DFT (r2SCAN) predicts that a Zn atom (bonded to 4 O; 2.39 Å from the defect) at interstitial H (charge -1; as a hydroxyl; nearest metals Zn at 2.4 Å, Zn at 2.5 Å, In at 2.8 Å, In at 2.9 Å and In at 2.9 Å) in amorphous mixed oxide of indium, gallium and zinc in the atomic proportions 2:2:1 (remark: such values missed their lab check; a learned potential made the glass; metals trap two of the electrons, and in HSE06 such forms are almost never as stable as charge +1; includes a lasting rearrangement of the glass) has a quadrupole coupling C_Q of ⁶⁷Zn of 18.9 MHz and a field-gradient asymmetry η of 0.52.

optB88-vdW//rev-vdW-DF2 predicts that the fragmentation of adsorbed SiF2CH3 into CH3 and SiF2 adspecies on Si-terminated t-WSi2(112) (remark: the same calculation in rev-vdW-DF2 missed its lab check; only an estimate, as no saddle converged) has an activation barrier from the adsorbed reactant of 1.03 eV.

RPBE ΔSCF on r2SCAN+rVV10 geometries gives an F atom (in F3S, which has no bond to the surface; bonded to S; one of 3 alike) of reacted SF6 (split into F3S (with no bond to the surface) and 3 × F (on Cu)) on bare Cu(111) (coverage 1.14 per nm²) (remark: not checked against measurements; other products may be lower; a charge-transfer final state, so the main line may lie higher) a core-level F 1s binding-energy shift (relative to F bonded to S in gaseous SF6, after adding the adsorbate-free surface's work function) of -2.65 eV.

r2SCAN+rVV10 predicts that perovskite CaTiO3 with 1 Y for Ti and 1 F for O in 8 formula units (lowest arrangement found, stress-free, space group P1, pseudocubic axes a ≤ b ≤ c) (remark: not checked against measurements; the cell is polar, so this may be a frozen ferroelectric's response; includes local shifts around the defects) has an ionic polarization from formal charges of 9.4 μC/cm².

rev-vdW-DF2//r2SCAN+rVV10 predicts that the reaction OH* + PhCOOH → C7H5O2* + H2O (PhCOOH = benzoic acid) on amorphous HfO2 with 6.7 OH per nm² (1.19 nm² cell) (remark: not checked against measurements; one patch of a glass that a learned potential made) has a reaction energy (from the separated reactants to the adsorbed products) of -1.40 eV and a reaction energy (from the separated reactants to the separated products, with the surface annealed) of -0.50 eV.

hybrid DFT (HSE06) predicts that a Ga dangling bond (backed by three N) with added Cl near the interface of Al2O3 on Al0.25Ga0.75N(0001) (0.8 Å into the Al0.25Ga0.75N from interface 1, the Ga face, (0001), of Al0.25Ga0.75N against Al2O3) (remark: one site in one model; a metastable level; a lower structure may be missing; the passivant also bonds to other atoms; this method missed its lab check) has a transition level above valence band of Al0.25Ga0.75N (+2/+1) of 0.18 eV.

DFT (PBEsol) gives a (110)-oriented SrTiO3/SrHfO3 perovskite superlattice (period of 1 + 1 cation layers, stress-free P21 structure, a ≤ b in pseudocubic notation) (remark: not checked against measurements) a lattice constant a of 3.971 Å, a lattice constant b of 3.975 Å, a lattice constant c of 4.046 Å, a volume per formula unit of 63.85 Å³, a mean bond angle at the anions that join octahedra of 161.6 degrees and a largest deviation of a cell angle from 90° of 0.1 degrees.

RPBE//rev-vdW-DF2 gives the reaction Mo((CH3)3CN)2(N(CH3)2)2* → Mo((CH3)3CN)(N(CH3)2)2* + (CH3)3CN* on Mo(110) precovered with 4.6 O per nm² (slab area 1.75 × 10⁻¹⁴ cm² per cell) an energy of the transition state relative to the gas-phase reactant of 0.70 eV and an energy of the transition state less that on the clean surface, both relative to the gas of 0.92 eV.

r2SCAN+rVV10 predicts that a C atom (bonded to O, and to Ni of the surface) of intact adsorbed CO on clean (010) face of orthorhombic NiSi (Pnma, shortest axis b) (coverage = 0.89/nm2) (remark: the thin slab distorts; the surface is metastable, as it has a lower form) has a bond length C-O of 1.14 Å, a bond length C-Ni (to the surface) of 1.79 Å and a height above the adsorbate-free surface's top heavy atom of 2.0 Å.

DFT (r2SCAN) predicts that a single Mg impurity atom in densified SiO2 glass (q = 0, average of the lowest-energy sites of the cells) (remark: this method missed its lab check; the glass is a bond-switching model) has a distance from Mg to its nearest atom of 1.85 Å.

r2SCAN molecular dynamics gives one impact of a neutral 15 eV He atom on clean W(100) (normal incidence, impact parameters 1.16 and 1.63 Å to two top-layer W atoms, slab at 0 K, depth measured from the topmost host atom, positive inward) (remark: one trajectory, not a mean) a distance from the projectile to its nearest atom (at 18.7 fs) of 1.48 Å, a distance from the projectile to its nearest atom (at 23.7 fs) of 1.35 Å, a distance from the projectile to its nearest atom (at 26.7 fs) of 1.23 Å, a distance from the projectile to its nearest atom (at 30.2 fs) of 1.41 Å, a distance from the projectile to its nearest atom (at 43 fs) of 1.48 Å and a distance from the projectile to its nearest atom (at 52.6 fs) of 2.82 Å.

ωB97X-D3(BJ) predicts that gaseous AsN⁻ (doublet, anion of: arsenic mononitride) has a Hirshfeld charge on the As atom of -0.44 e, a Hirshfeld charge on the N atom of -0.56 e, a Hirshfeld spin population on the As atom of 0.47 and a Hirshfeld spin population on the N atom of 0.53.

r2SCAN on HSE06 geometries gives a pair made of Cu on the Zn site and a Zn monovacancy in B4 OZn (charge -2, spin 1/2, about Cs symmetry, nucleus: O with 3 Zn at 1.95 to 1.96 Å and 1 Cu at 2.08 Å, 2.08 Å from the atom with the most spin, mean of 2 alike) a quadrupole coupling eQVzz/h of ¹⁷O of 0.67 MHz and a net spin on the atom (in its Voronoi cell) of 0.047 electrons.

DFT (r2SCAN) predicts that the Cu-H pair (Cu on Al's site and interstitial H) in Al (Fm-3m) (108-site supercell, 4.40 Å apart, sharing 1 host neighbour, H beside 4 Al) has a change in the relaxation volume on pairing of 0.0 Å³, a largest displacement of a host atom of 0.18 Å, a Bader charge of Cu of -0.85 e, a shortest Cu-Al distance of 2.72 Å, a displacement of Cu off the lattice site of 0.07 Å and a Bader charge of H of -1.16 e.

r2SCAN+rVV10 predicts that tetragonal P42/nmc Hf0.5Zr0.5O2 with Ce substituting 6.25% of the cations (-2% biaxial strain relative to the polar phase's (111) plane, lowest-energy orientation for this phase, one Hf15Zr15Ce2O64 SQS cell) (remark: the tetragonal cell is distorted, and is tetragonal only on average) has a mean Born effective charge of Ce of 5.41 e, a mean Born effective charge of Hf of 5.16 e, a mean Born effective charge of Zr of 5.27 e and a mean Born effective charge of O of -2.61 e.

rev-vdW-DF2 predicts that a 5-layer stack of WSe2 in AbA BcB CbC BaB AbA stacking (stacking notation starts at the bottom, capitals mark anions) (remark: not checked against measurements) has a spacing between the facing atomic planes of layers 1 and 2 (from the bottom) of 3.185 Å, a spacing between the facing atomic planes of layers 2 and 3 (from the bottom) of 3.178 Å, a spacing between the facing atomic planes of layers 3 and 4 (from the bottom) of 3.186 Å and a spacing between the facing atomic planes of layers 4 and 5 (from the bottom) of 3.176 Å.